SrLa2Pt3Bi4 (I-42d) / DFT (r2SCAN) / volume: 27.1 Å3/atom
Pt5GaSb2 (Pbam), NM calculation / DFT-PBE / volume: 18.2 Å3/atom
SrAcCuH6 (I4mm) / r²SCANh / volume: 11.6 Å3/atom
ZnBeF4 (P3121) / DFT-PBE / volume: 14.9 Å3/atom
TiCu2 (I4/mmm) / DFT-PBEsol / volume: 12.9 Å3/atom
Co6Ge (C2/m) / DFT (r2SCAN) / volume: 11.3 Å3/atom
LiSr2AlO4 (P21/m) / DFT-PBE / volume: 13.4 Å3/atom
YNi2Al3 (P6/mmm) / DFT-PBE / volume: 16.0 Å3/atom